DFT results

Compound & Case & Method & Remark & ΔE_rxn for the ligand-uptake step [eV] \\
\hline
fluorinated (1̄11) surface of monoclinic ZrO₂ with 18.0 F atoms per nm² & reaction Zr(NH2)3* + F* + NH3(g) → Zr(NH2)4* + HF(g) at a top Zr atom (originally bonded to 6 F; already out on the surface, 6.4 Å from its lattice site), 1.33 nm² supercell with the surface rebuilt & RPBE//r2SCAN+rVV10 & not checked against measurements; a state may be metastable; includes a rearrangement of the surface; the surface has many rebuilt forms, and lower ones may exist; the surface is metastable, as it has a lower form & 1.18 \\